First-principles data

Crystal  Space group  Case  Theory  Remark  Surface energy σ [J/m2]  experiment
cubic VRuSi  F-43m  (110) surface, 6.0 Å film  PET-OMat-S (machine-learned potential)  -  1.79  -
B20 CoSi  P213  (001) surface, 6.7 Å film  MACE-MPA-0 (machine-learned potential)  -  1.98  -
Ta  Im-3m  (111) surface, 9.6 Å film  ADP (force field)  -  3.23  Ta (Im-3m): mean surface energy 2.5 J/m² (solid at melting point)
CuSnO2  I4mm  (100) surface, 3.8 Å film  DFT-PBEsol  -  0.42  -
tetragonal ZrTi₂N₃  I4/mmm  (110) surface, 6.5 Å film  DFT (r2SCAN)  doubtful: it includes the strain energy of another functional's geometry  1.36  -
FeB-type HfSi  Pnma  (100) surface, 3.4 Å film  DFT-PBEsol  -  2.63  -
rhombohedral NaNCO  R3m  (11-20) surface, 3.5 Å film  DFT-PBE  doubtful: it includes the strain energy of another functional's geometry  0.16  -
Na2PtC2  P-3m1  (11-20) surface, 9.1 Å film  SCAN  doubtful: it includes the strain energy of another functional's geometry  0.51  -